First-principles data

formula & functional & remark & log10 of an upper bound on the rate constant in cm³ molecule⁻¹ s⁻¹ (100 °C, high-pressure limit) & log10 of an upper bound on the rate constant in cm³ molecule⁻¹ s⁻¹ (200 °C, high-pressure limit) & log10 of an upper bound on the rate constant in cm³ molecule⁻¹ s⁻¹ (300 °C, high-pressure limit) & log10 of an upper bound on the rate constant in cm³ molecule⁻¹ s⁻¹ (400 °C, high-pressure limit) \\
\hline
homogeneous gas reaction in which AlH(CH3)Cl and BH3 swap ligands to yield AlH2Cl and BH2CH3 & collision-limit rate theory on PBE0-D3(BJ)//ωB97X-D3(BJ) & not checked against measurements; no saddle was found, and the real rate may be far lower; the pair may be trapped as a complex & -9.2 & -9.2 & -9.1 & -9.1 \\
gas-phase proton-transfer reaction YCl3 + HI → YCl2I + HCl & collision-limit rate theory on ωB97M-V//ωB97X-D3(BJ) & this method missed its lab check on rates; no saddle was found, and the real rate may be far lower & -10.5 & -10.2 & -10.1 & -9.9 \\
protonolysis reaction InCl3 + CH3CH(CH3)OH → In(CH3CH(CH3)O)Cl2 + HCl in the gas phase & collision-limit rate theory on PBE0-D3(BJ)//ωB97X-D3(BJ) & the same calculation in ωB97M-V missed its lab check on rates; no saddle was found, and the real rate may be far lower & -21.5 & -19.2 & -17.8 & -16.8 \\
homogeneous gas reaction in which Rh(CH2CHCH2)(CO)2 and Ga(CH3)3 swap ligands to yield Rh(CH3)(CO)2 and Ga(CH2CHCH2)(CH3)2 & collision-limit rate theory on CCSD(T)//ωB97X-D3(BJ) & not checked against measurements; no saddle was found, and the real rate may be far lower & -31.3 & -26.3 & -23.0 & -20.7 \\
gas-phase proton-transfer reaction TiH3Br + H2 → TiH4 + HBr & collision-limit rate theory on CCSD(T)//ωB97X-D3(BJ) & the same calculation in ωB97M-V missed its lab check on rates; no saddle was found, and the real rate may be far lower & -38.3 & -32.1 & -28.1 & -25.2 \\
gas-phase proton-transfer reaction Al(OH)Cl2 + H2O → Al(OH)2Cl + HCl & collision-limit rate theory on PW6B95-D3(BJ)//ωB97X-D3(BJ) & the same calculation in ωB97M-V missed its lab check on rates; no saddle was found, and the real rate may be far lower & -12.3 & -11.7 & -11.3 & -11.0 \\
homogeneous gas reaction in which HfH3F and BH3 swap ligands to yield HfH4 and BH2F & collision-limit rate theory on ωB97M-V//ωB97X-D3(BJ) & not checked against measurements; no saddle was found, and the real rate may be far lower; the pair may be trapped as a complex & -23.8 & -20.7 & -18.7 & -17.3 \\
gas-phase proton-transfer reaction MoH(O)2I + H2 → MoH2(O)2 + HI & collision-limit rate theory on r2SCAN-D4//ωB97X-D3(BJ) & the same calculation in ωB97M-V missed its lab check on rates; no saddle was found, and the real rate may be far lower & -29.3 & -25.0 & -22.1 & -20.1 \\